First-principles data

r2SCAN meta-GGA run on Fe5Zn (P4/mmm), (110) surface finished: surface energy = 2.2 J/m2
r2SCAN meta-GGA run on Pd7BaClF15 (Pm, monoclinic), (111) face finished: surface energy = 0.6 J/m2
r2SCAN meta-GGA run on Mg4Po3Se (I-42m), (110) surface finished: surface energy = 0.3 J/m2
r2SCAN meta-GGA run on GaCoPt2 (I4/mmm, tetragonal), (112) face finished: surface energy = 1.5 J/m2